r²SCAN+rVV10 predicts that the band of the torsion of OH bonded to Hf (one mode per cell) at the reacting site before the step Hf-O-H* + InMe3 → Hf-O-InMe2* + CH4 (earlier: HfCl4 binds at O-H and loses Cl as HCl, then H2O replaces the grafted group's Cl with OH, releasing HCl (three times)) on hydroxylated α-cristobalite SiO2(101) (single silanols, 4.9 OH/nm²) (1.6 nm² supercell) (remark: such values missed their lab check in r2SCAN+rVV10; less sure, as it couples to atoms that were held) has a harmonic wavenumber of 429 cm-1 and a harmonic wavenumber with D in place of H of 328 cm-1.